First-principles data

Within DFT-HSE06, substitutional Ga on the Al site complexed with a vacant Al site (GaAl–VAl) in sapphire (Al2O3) (charge -2, spin 1/2, about C1 symmetry, nucleus: O with 4 Al at 1.86 to 2.04 Å, 2.48 Å from the atom with the most spin) is found to have a principal ¹⁷O hyperfine value (smallest in size) of 2.15 MHz, a principal ¹⁷O hyperfine value (middle in size) of 2.27 MHz, a principal ¹⁷O hyperfine value (largest in size) of -59.8 MHz and a core-polarization part of the isotropic ¹⁷O hyperfine coupling of 17.1 MHz.